First-principles data

CrNb2CN2 in Imm2, #44 by PBEsol -> volume 10.0 Å³ per atom
Ta3CN2 in Amm2 by PBE -> volume 11.8 Å³ per atom